Computed values

compound & symmetry & system & theory & result \\
\hline
ordered In$_{0.25}$Al$_{0.75}$P & No. 215 & - & r²SCAN & NN Al–P separation 2.38 Å; NN In–P separation 2.52 Å \\
Bi$_2$Mg$_4$O$_9$ & No. 165 & oxygen interstitial & r2SCAN with HSE06 band edges & 0–0 transition energy for electron capture starting from charge state +1 1.56 eV; Franck–Condon relaxation energy on electron trapping by the +1 charge state 1.06 eV \\